First-principles data

[r2SCAN meta-GGA] B5Ir6Y (C2/m, no. 12): average Bader charge of Y = 1.88 e, average Bader charge of Ir = -0.54 e, average Bader charge of B = 0.27 e
[r2SCAN+rVV10] C8H12ClCu (P-1, no. 2): average Bader charge of Cu = 0.67 e, average Bader charge of C = -0.03 e, average Bader charge of H = 0.02 e, average Bader charge of Cl = -0.63 e
[r2SCAN meta-GGA] Al3Ni5 (Cmmm, no. 65): average Bader charge of Ni = -1.17 e, average Bader charge of Al = 1.96 e
[r2SCAN meta-GGA] Ag8Ga6Mg (R-3, no. 148): average Bader charge of Mg = 1.53 e, average Bader charge of Ag = -0.30 e, average Bader charge of Ga = 0.15 e
[r2SCAN+U+rVV10] HI3Ni (P-1, no. 2): average Bader charge of Ni = 0.79 e, average Bader charge of H = 0.02 e, average Bader charge of I = -0.27 e
[r2SCAN+U] MgNi3O14P4 (P21/c, no. 14): average Bader charge of Mg = 1.81 e, average Bader charge of Ni = 1.43 e, average Bader charge of P = 3.88 e, average Bader charge of O = -1.54 e
[r2SCAN+U+rVV10] Cl9Tl3W2 (P63/mmc, no. 194): average Bader charge of Tl = 0.79 e, average Bader charge of W = 1.74 e, average Bader charge of Cl = -0.65 e
[r2SCAN meta-GGA] ScCoSb (P-62m): average Bader charge of Sc = 1.51 e, average Bader charge of Co = -0.31 e, average Bader charge of Sb = -1.19 e
[r2SCAN+rVV10] C7H5BrCl2O2 (P-1, no. 2): average Bader charge of C = 0.27 e, average Bader charge of H = 0.18 e, average Bader charge of O = -1.18 e, average Bader charge of Br = -0.02 e, average Bader charge of Cl = -0.22 e
[r2SCAN meta-GGA] TiV2Ru5B2 (P4/mbm): average Bader charge of Ti = 1.39 e, average Bader charge of V = 1.24 e, average Bader charge of Ru = -0.70 e, average Bader charge of B = -0.19 e
[r2SCAN meta-GGA] Mg8RuAg2 (C2/m): average Bader charge of Mg = 1.41 e, average Bader charge of Ru = -5.53 e, average Bader charge of Ag = -2.89 e
[r2SCAN meta-GGA] As2Mg2RhRu (Ibam, no. 72): average Bader charge of Mg = 1.61 e, average Bader charge of Ru = -0.57 e, average Bader charge of Rh = -0.76 e, average Bader charge of As = -0.95 e